First-principles data

We ran HSE06 on a B–S defect pair (B_Ga–S_As) in zinc-blende GaAs (F-43m, no. 216) and found that its binding energy (positive if they attract) (B_Ga(0) + S_As(+1) → B_Ga–S_As(+1)) is -0.38 eV and its binding energy (positive if they attract) (B_Ga(0) + S_As(+1) + e⁻ → B_Ga–S_As(0)) is -0.22 eV.